Task: estimate the r2SCAN+rVV10 result for the etch step (*N)2(*NH)Si(NH2) + HCl(g) + H2O(g) → (*N)2(*NH)SiCl + H2O(g) + NH3(g) (HCl replacing NH2, with H2O as the proton's relay) on beta-Si$_{3}$N$_{4}$ (0001) surface bearing 6.0 NH$_{2}$ and 6.0 NH per nm² (A = 1.50 nm² per surface cell).
Answer: length of the Si–Cl bond formed in the reaction, in the product geometry 2.11 Å

Q: What does r2SCAN+rVV10 give for the etch step (*O)3Si(SH) + HCl(g) → (*O)3SiCl + H2S(g) (HCl replacing SH) on α-cristobalite SiO$_{2}$(101) surface with 4.9 single silanols/nm² (1.63 nm² slab model)?
A: The r(Si–Cl) (newly formed bond, product) is 2.04 Å.